{"formula": "Fe4Co5", "sg": "I4/mmm, tetragonal", "xc": "GAM", "mean density of states in a window of roughly ±0.2 eV centred on EF [states/eV per atom]": 0.826, "spin polarization near EF [%]": -64.19, "max. atomic spin moment ms [μ_B]": 2.906}
{"formula": "PtSnMoS6", "sg": "P3m1, trigonal", "xc": "vdW-DF-C09", "mean density of states in a window of roughly ±0.2 eV centred on EF [states/eV per atom]": 0.186}
{"formula": "YVNi4", "sg": "F-43m, cubic", "xc": "rMS-RPBEl", "remark": "not the ground state", "mean density of states in a window of roughly ±0.2 eV centred on EF [states/eV per atom]": 0.935, "spin polarization near EF [%]": 31.00, "max. atomic spin moment ms [μ_B]": 2.330}
{"formula": "CoRu2Sb", "sg": "Fm-3m, cubic", "case": "+1% equibiaxial strain in (111)", "xc": "PBEsol", "mean density of states in a window of roughly ±0.2 eV centred on EF [states/eV per atom]": 1.058, "mean carrier speed at the Fermi energy [10⁵ m/s]": 2.105, "spin polarization near EF [%]": -41.01, "max. atomic spin moment ms [μ_B]": 1.796, "magnetocrystalline anisotropy energy (MAE, easy axis positive) [meV atom⁻¹]": -0.015, "uniaxial magnetocrystalline anisotropy constant Ku (positive for easy axis) [MJ/m³]": -0.166}
{"formula": "Al3Se2", "sg": "R-3m, rhombohedral", "xc": "r2SCAN", "mean density of states in a window of roughly ±0.2 eV centred on EF [states/eV per atom]": 0.288, "isotropic shear modulus μ (Hill approximation) [GPa]": 30.18, "Young's modulus (Voigt–Reuss–Hill average) [GPa]": 77.54, "elastic tensor component C11 [GPa]": 88.44, "elastic tensor component C12 [GPa]": 27.13, "elastic tensor component C13 [GPa]": 49.16}
{"formula": "NiRh2Al3", "sg": "P-3m1, trigonal", "xc": "SCAN", "mean density of states in a window of roughly ±0.2 eV centred on EF [states/eV per atom]": 0.600}
{"formula": "Sc3Zr3MnSb2", "sg": "P-62m, hexagonal", "case": "at 2 gigapascals", "xc": "r2SCAN", "mean density of states in a window of roughly ±0.2 eV centred on EF [states/eV per atom]": 0.867, "spin polarization near EF [%]": 28.24, "max. atomic spin moment ms [μ_B]": 2.182}
{"formula": "ζ′-Au5Sn", "case": "+3% (0001) biaxial strain, out-of-plane dimension fixed", "xc": "r2SCAN+rVV10", "remark": "doubtful: the k-mesh, or the interpolation on it, may be too coarse", "mean density of states in a window of roughly ±0.2 eV centred on EF [states/eV per atom]": 0.304}
{"formula": "Ti3MoAl2", "sg": "P4/mmm, tetragonal", "case": "at 4 gigapascals", "xc": "LAK", "mean density of states in a window of roughly ±0.2 eV centred on EF [states/eV per atom]": 0.600}
{"formula": "Mn2Pt3Ni3", "sg": "Cm, monoclinic", "xc": "r2SCAN", "remark": "not the ground state", "mean density of states in a window of roughly ±0.2 eV centred on EF [states/eV per atom]": 0.619, "spin polarization near EF [%]": -38.17, "max. atomic spin moment ms [μ_B]": 3.763}
{"formula": "PtCu3", "sg": "P4/nmm, tetragonal", "xc": "TM", "mean density of states in a window of roughly ±0.2 eV centred on EF [states/eV per atom]": 0.501}
{"formula": "MnPSe4", "sg": "C2/m", "xc": "PBEsol+SOC", "mean density of states in a window of roughly ±0.2 eV centred on EF [states/eV per atom]": 0.264, "max. atomic spin moment ms [μ_B]": 2.551, "maximum magnitude of the site-projected orbital moment [μ_B]": 0.032}
{"formula": "Mn6RuPd", "sg": "Pm-3, cubic", "case": "at the lattice parameters of V6RuPd", "xc": "PBEsol", "mean density of states in a window of roughly ±0.2 eV centred on EF [states/eV per atom]": 1.634, "spin polarization near EF [%]": 53.14, "max. atomic spin moment ms [μ_B]": 1.990}
{"formula": "PdTaNbTe6", "sg": "Cm, monoclinic", "xc": "HSE06", "mean density of states in a window of roughly ±0.2 eV centred on EF [states/eV per atom]": 0.204}
{"formula": "RuPtCoAl3", "sg": "P4mm", "case": "+3% biaxial strain in the (001) plane", "xc": "PBEsol", "mean density of states in a window of roughly ±0.2 eV centred on EF [states/eV per atom]": 0.342, "spin polarization near EF [%]": 1.09, "max. atomic spin moment ms [μ_B]": 0.381, "ΔE vs. the undeformed cell [meV atom⁻¹]": 24.18, "average in-plane stress (tensile positive) [GPa]": 9.892}
{"formula": "TaNi", "sg": "Pm-3m, cubic", "xc": "r2SCAN+SOC", "remark": "doubtful: a missing or small moment may come from starting with too little spin, or none", "mean density of states in a window of roughly ±0.2 eV centred on EF [states/eV per atom]": 1.320}
{"formula": "CdMg5", "sg": "P-62m, hexagonal", "xc": "LDA", "mean density of states in a window of roughly ±0.2 eV centred on EF [states/eV per atom]": 0.368}
{"formula": "Sc3SiS2", "sg": "Immm", "case": "+1% biaxial strain in the (001) plane, other dimensions held", "xc": "r2SCAN", "mean density of states in a window of roughly ±0.2 eV centred on EF [states/eV per atom]": 0.299, "ΔE vs. the undeformed cell [meV atom⁻¹]": 2.645, "average in-plane stress (tensile positive) [GPa]": 2.203}
{"formula": "CrMoPAs3", "sg": "Cm, monoclinic", "case": "at the lattice parameters of WMoPAs3", "xc": "PBEsol", "mean density of states in a window of roughly ±0.2 eV centred on EF [states/eV per atom]": 0.400}
{"formula": "V6NiBi2", "sg": "P-62m, hexagonal", "case": "at the lattice parameters of Ti6NiBi2", "xc": "r2SCAN", "remark": "doubtful", "mean density of states in a window of roughly ±0.2 eV centred on EF [states/eV per atom]": 1.034, "spin polarization near EF [%]": -6.28, "isotropic shear modulus μ (Hill approximation) [GPa]": 28.52, "Young's modulus (Voigt–Reuss–Hill average) [GPa]": 73.79, "elastic tensor component C11 [GPa]": 97.07, "elastic tensor component C12 [GPa]": 52.32}
{"formula": "Ta2Ni", "sg": "I4/mmm, tetragonal", "xc": "MS0", "mean density of states in a window of roughly ±0.2 eV centred on EF [states/eV per atom]": 0.896, "mean carrier speed at the Fermi energy [10⁵ m/s]": 4.025}
{"formula": "Sc3As2Se", "sg": "P-3m1, trigonal", "xc": "MS1", "mean density of states in a window of roughly ±0.2 eV centred on EF [states/eV per atom]": 0.273}
{"formula": "Co3FeNi4", "sg": "Cm, monoclinic", "xc": "HSE06", "mean density of states in a window of roughly ±0.2 eV centred on EF [states/eV per atom]": 0.310, "spin polarization near EF [%]": -36.65, "max. atomic spin moment ms [μ_B]": 3.223}
{"formula": "V5RuGe2", "sg": "P-4m2, tetragonal", "case": "uniaxial strain ∥ [100]: -0.8%", "xc": "r2SCAN+SOC", "mean density of states in a window of roughly ±0.2 eV centred on EF [states/eV per atom]": 0.516, "ΔE vs. the undeformed cell [meV atom⁻¹]": 0.877, "σ (uniaxial, tension positive) [GPa]": -2.722}